Calculated properties

Task: estimate the harmonic transition-state theory on RPBE//rev-vdW-DF2 result for dissociation of adsorbed SiClI2 into SiI2* and Cl* on Si-terminated C54 TiSi2(111).
Answer: log10 k_f(200 °C) in s⁻¹ 10.5, log10 k_f(300 °C) in s⁻¹ 10.8, log10 k_f(400 °C) in s⁻¹ 11.1 and log10 of the site-normalized backward rate constant in s⁻¹ at unit coverages, 300 °C 11.1